When Li2Ce4N4S3 (No. 160) is calculated with the free ion's multiplets, the effective magnetic moment of the free f ion at 300 K is 0.00 Bohr magnetons.
When Tl7Sm6InSe14 (No. 148) is calculated with the free ion's multiplets, the effective magnetic moment of the free f ion at 300 K is 1.6 Bohr magnetons.
When EuYAl4 (F-43m) is calculated with the free ion's multiplets, the effective magnetic moment of the free f ion at 300 K is 7.9 Bohr magnetons.
We ran the free ion's multiplets on NpOsB4 (No. 65) and found that its effective magnetic moment of the free f ion at 300 K is 2.9 Bohr magnetons.